BaZnP₂O₇ (space group P1̄); RPBE (remark: of the electrons alone, at long wavelengths); refractive index 1.66; birefringence 0.0751
K₂PdSe₁₀ (space group Pbam); DFT-HSE06; E_f -0.5 eV atom⁻¹
BaAg₂SnS₄ (space group I222); vdW-DF2; computed direct band gap 1.05 eV
spinel Sn₃N₄; PBE0; E_f 0.2 eV atom⁻¹
L12 TaRh₃ (space group Pm3̄m); DFT-r2SCAN; E_f -0.6 eV atom⁻¹
Cr₂₃C₆ (space group Fm3̄m); DFT-PBEsol; E_f -0.1 eV atom⁻¹; vs expt.: formation enthalpy -328.44 kJ/mol (298 K)
scheelite SrWO4 (space group I41/a); PBE+D3 (remark: of the electrons alone, at long wavelengths); refractive index 1.88; birefringence 0.0119; vs expt.: refractive index 1.9267 (scheelite, single crystal, at 435.8 nm, in the basal plane, minimum deviation prism)
L21 Ni₂VSn, on the r2SCAN structure; RPA (remark: from white Sn); E_f -0.2 eV atom⁻¹